Hf₅C₄N (C2/m) by r2SCAN meta-GGA → width of the hyperbolic range of photon energy 0.00 eV, chroma C* 3, lightness L* 67.9, redness a* -1, yellowness b* 3, least plasma energy over polarisations 4.64 eV
MgZr₂N (R3̄m) by r2SCAN meta-GGA → width of the hyperbolic range of photon energy 0.00 eV, chroma C* 11, lightness L* 80, redness a* -2, yellowness b* 11, least plasma energy over polarisations 3.27 eV
gamma-Nb₄N₃ by r2SCAN meta-GGA → width of the hyperbolic range of photon energy 0.00 eV, chroma C* 4, lightness L* 83, redness a* -1, yellowness b* 3, least plasma energy over polarisations 4.38 eV
HfTaC (Pnma) by r2SCAN meta-GGA → width of the hyperbolic range of photon energy 0.00 eV, chroma C* 4, lightness L* 74.2, redness a* -1, yellowness b* 4, least plasma energy over polarisations 2.91 eV
ZrZn (Pm-3m) by r2SCAN meta-GGA → width of the hyperbolic range of photon energy 0.00 eV, chroma C* 6, lightness L* 80.5, redness a* -3, yellowness b* 5, least plasma energy over polarisations 2.04 eV
Pt₂GaSb (P6̄m2) by r²SCAN+rVV10 → width of the hyperbolic range of photon energy 0.00 eV, chroma C* 1, lightness L* 79, redness a* 1, yellowness b* 1, least plasma energy over polarisations 5.52 eV
HfAg₃ (P4/mmm) by r²SCAN+D4 → width of the hyperbolic range of photon energy 0.00 eV, chroma C* 10, lightness L* 87, redness a* 0.00, yellowness b* 10, least plasma energy over polarisations 5.37 eV
BiFeO (P2/c) by r²SCAN+rVV10 → width of the hyperbolic range of photon energy 0.00 eV, chroma C* 3, lightness L* 89, redness a* 0.00, yellowness b* 3, least plasma energy over polarisations 1.77 eV
Mo2N (I41/amd) by r2SCAN meta-GGA → width of the hyperbolic range of photon energy 0.00 eV, chroma C* 2, lightness L* 80.1, redness a* -2, yellowness b* -1, least plasma energy over polarisations 5.01 eV
TiTc₂Sb (Fm3̄m) by r²SCAN+rVV10 → width of the hyperbolic range of photon energy 0.00 eV, chroma C* 5, lightness L* 79, redness a* 1, yellowness b* -5, least plasma energy over polarisations 4.29 eV
La2Al3Sn (P6/mmm) by r2SCAN meta-GGA → width of the hyperbolic range of photon energy 0.00 eV, chroma C* 2, lightness L* 74, redness a* 2, yellowness b* -1, least plasma energy over polarisations 2.63 eV
Y₄Ge₂N (I4/mmm) by r2SCAN meta-GGA → width of the hyperbolic range of photon energy 0.00 eV, chroma C* 11, lightness L* 72, redness a* -5, yellowness b* 10, least plasma energy over polarisations 2.50 eV